r2SCAN+rVV10 run on rhombohedral LiTlBa2Mg4Cr2O8(PO4)4 (space group R3) finished: magnetic moment = 0.00 μ_B/atom
r2SCAN+rVV10 run on Pa2GeO6 (space group P21/m) finished: magnetic moment = 0.00 μ_B/atom
r2SCAN+rVV10 run on YAsTe (space group Pnma) finished: magnetic moment = 0.00 μ_B/atom
DFT-r2SCAN run on triclinic Bi3RhNb11WO36 (space group P1) (remark: the magnetic order is undecided) finished: magnetic moment = 0.06 μ_B/atom
HSEsol run on triclinic PbCu15Zn8AlSi7Te32 (space group P1) finished: magnetic moment = 0.00 μ_B/atom
DFT-r2SCAN run on orthorhombic NiPt4Ga2 (space group Ibam) (remark: the magnetic order is undecided) finished: magnetic moment = 0.08 μ_B/atom
r2SCAN+rVV10 run on rhombohedral Hg7Zn8MnSe8S8 (space group R3m) finished: magnetic moment = 0.00 μ_B/atom
DFT-r2SCAN run on cubic UZr3C4 (space group I4132) (remark: the magnetic order is undecided) finished: magnetic moment = 0.03 μ_B/atom